We ran PBEsol on LiUO₃ (R3̄c, #167) and found that its Hill shear modulus is 57.62 GPa, its polycrystalline Young's modulus (Hill) is 150.0 GPa, its C11 is 203.6 GPa, its C12 is 89.63 GPa, its C13 is 94.08 GPa and its C33 is 175.2 GPa. We ran r2SCAN0 on orthorhombic Bi₂Se₃ (uniaxially strained by -0.75% along [010]) and found that its calculated minimum direct band gap is 2.378 eV. When unstrained Bi2Se3 (tetradymite type, R-3m) is measured, the band gap is 0.28 eV. When La₂Pd₃Au₄ (Fmmm, #69) ((100) biaxial strain, ε = -1%) is calculated with SOGGA, the near-Fermi-level density of states (DOS, window half-width ≈ 0.2 eV) is 0.408 states/eV per atom. We ran rVV10 on alpha-CF₄ (external pressure of 1.5 GPa) (remark: doubtful) and found that its harmonic mean of the directional hole effective masses is 6.415 m₀.